Calculations on a surface Mo atom (bonded to 10 Mo, and to N of the adsorbate; 0.1 Å above the adsorbate-free surface's top heavy atom; one of 2 alike) beside intact adsorbed SiMe2(NMe2)2 on bare Mo(110) (coverage 0.89 per nm²) with PBEsol ΔSCF on r2SCAN+rVV10 geometries (remark: its lab check passed, but had no case like this; at best metastable, as a reacted form is lower) yield an E<sub>B</sub>(Mo 3d5/2) (E<sub>F</sub> = 0, calibrated to one experimental line) of 227.78 eV and a ΔE<sub>B</sub>(Mo 3d5/2) relative to the substrate line of -0.11 eV.